- Rb<sub>2</sub>PbSe<sub>2</sub>O<sub>8</sub> (#166): OFR2 calculated band gap 3.47 eV